Calculated properties

We ran r2SCAN+rVV10 on the etch step (*N)(*O)2Si(NH2) + H2O(g) → (*N)(*O)2Si(OH) + NH3(g) (H2O replacing NH2) on amorphous Si₂N₂O with 1.7 × 10¹⁴ NH₂/cm², 3.4 × 10¹⁴ OH/cm² and 3.4 × 10¹⁴ NH/cm² (attack on the 1.71 Å bond of the Si with pre-reaction bonds to O (1.63, 1.64 Å) and N (1.71, 1.72 Å), in a cell of 1.18 nm²) (remark: one patch of a glass that a learned potential made; one site of one small amorphous model; the surface is metastable, as it has a lower form) and found that its Si-O distance at the transition state (a bond that the reaction forms) is 2.15 Å, its N-H distance at the transition state (a bond that the reaction forms) is 1.17 Å, its scissile O–H bond length in the transition structure is 1.36 Å, its scissile Si–N bond length in the transition structure is 1.85 Å and its lower limit of the transition-state imaginary vibrational frequency is 800 cm-1.
We ran r2SCAN+rVV10 on the reaction SiH(NMe2)3 → SiH(NMe2)2* + NMe2* (dissociative adsorption) on bare α-Al2O3(0001) (calculated in a cell of 1.37 square nanometers) and found that its saddle-point distance R(Si···O) of the bond formed in the reaction is 2.31 Å, its saddle-point distance R(N···Al) of the bond formed in the reaction is 1.93 Å and its TS bond length of the scissile Si-N bond is 1.89 Å.